First-principles data

Q: What does HSE06 on r2SCAN geometries give for Ru_i in amorphous MgSiO$_{3}$ (q = +2, E$_{F}$ = E$_{g}$/2 above the VBM, average of the lowest-energy sites of all cells) (remark: not checked against measurements; a learned potential made the glass; the glass settled further in some cells)?
A: The insertion energy relative to an isolated Ru atom is -2.23 eV.

Task: estimate the transition-state theory on HSE06-D3(BJ)//r2SCAN+rVV10 result for methoxo(methyl)bis(methylcyclopentadienyl)hafnium adsorbed on a full inhibitor layer of bis(dimethylamino)dimethylsilane (bound by SiMe2(NMe2)2 + H* → SiC4H12N* + C2H7N; 1.7 per nm²) on a-HfO$_{2}$ (6.7 OH/nm²) (slab cell with a surface area of 1.19 nm²) (remark: not checked against measurements; one patch of a glass that a learned potential made; with estimated vibrations).
Answer: log10 k$_{des}$ (k$_{des}$ in s⁻¹) for desorption of the intact molecule at 150 °C 10.1, log10 k$_{des}$ (k$_{des}$ in s⁻¹) for desorption of the intact molecule at 250 °C 11.7 and log10 k$_{des}$ (k$_{des}$ in s⁻¹) for desorption of the intact molecule at 350 °C 12.9

Q: What does transition-state theory with Eckart tunneling on PW6B95-D3(BJ)//ωB97X-D3(BJ) give for the gas-phase insertion VOCl3 + SiH2 → VO(SiH2Cl)Cl2 (remark: the same calculation in ωB97M-V missed its lab check on rates; overstated, as the saddle lies below the reactants; may be far slower at low pressure)?
A: The log10(k$_{∞}$/cm³ molecule⁻¹ s⁻¹) at 100 °C is -9.4, the log10(k$_{∞}$/cm³ molecule⁻¹ s⁻¹) at 200 °C is -9.8, the log10(k$_{∞}$/cm³ molecule⁻¹ s⁻¹) at 300 °C is -10.3 and the log10(k$_{∞}$/cm³ molecule⁻¹ s⁻¹) at 400 °C is -10.7.

Q: What does DFT (LDA) give for wurtzite Al0.67Sc0.33N with Ga on 16.7% of the cation sites ((0001) film at +3% biaxial strain, one quasi-random Al24Sc16Ga8N48 cell) (remark: not checked against measurements)?
A: The static dielectric constant perpendicular to c at fixed strain is 10.65 and the static k value along c at fixed strain is 17.74.